Simulation summary

- carbon (C) (No. 227), Mo_C center, -1 charge state, electron spin 1/2, approximately tetragonal (D2d) center: PBEsol on HSE06 geometries combined contribution of all carbon atoms to the net spin magnetisation 0.33 electrons, combined contribution of all molybdenum atoms to the net spin magnetisation 0.67 electrons